Simulation summary

## ordered InP0.625Sb0.375 in #6
HSE06 results
remark: doubtful: the step to a band edge, which was taken from another method's bands, may not hold here
theoretical band gap: 0.00 eV

## alpha-Al
PBE results
density of states within about 0.2 eV of the Fermi level: 0.389 states/eV per atom
mean Fermi velocity: 15.00 10⁵ m/s
shear modulus (Hill average): 32.34 GPa
Young's modulus (Hill average): 85.32 GPa
elastic constant C11: 115.2 GPa
elastic constant C12: 60.30 GPa
expt.: shear modulus 27 GPa (fcc), Young's modulus 68.9 GPa (fcc, 298 K), C11 108 GPa (fcc, single crystal, 298 K), C12 60.7 GPa (300 K)